Calculated properties

* K2NiF4-type Sr2VO4: r²SCAN (remark: the magnetic order is undecided) maximum local magnetic moment 0.79 μ_B, volume magnetization μ_0M 0.13 T, magnitude of the spin polarization at the Fermi level 99 %, energy gain of the FM state over the most stable alternative spin configuration 0.0 meV per magnetic atom
* (210) LaMg3H8 surface [Pm-3m, #221]: r²SCAN (remark: perhaps lowered by a distortion) E_surf 0.41 J/m²
* rhodium metal [Fm-3m, #225]: r²SCAN G 163 GPa, modulus of elasticity 411 GPa [expt.: shear modulus 153 GPa, Young's modulus 378.93 GPa (polycrystal, 298 K)]
* TlSe-type thallium indium disulfide: r²SCAN magnetization M 0.00 μ_B/atom
* Li3SrPd [I4mm, #107]: r²SCAN density 3.03 g/cm³, energy above the convex hull of competing phases 32 meV/atom, E_coh 2.35 eV/atom, total DOS at the Fermi energy 0.39 per eV per atom
* (010) CsLi2(OH)3 surface [Cmcm, #63]: r²SCAN VBM depth below vacuum 4.36 eV
* CuMn2O5 [C2/c]: r2SCAN+U+rVV10 maximum local magnetic moment 2.55 μ_B, volume magnetization μ_0M 0.76 T, energy gain of the FM state over the most stable alternative spin configuration -54 meV per magnetic atom
* Sr3SiS4 [Pmmm, #47]: AFQMC on cohesion (against r2SCAN) auxiliary-field quantum Monte Carlo correction to the cohesive energy 0.03 eV/atom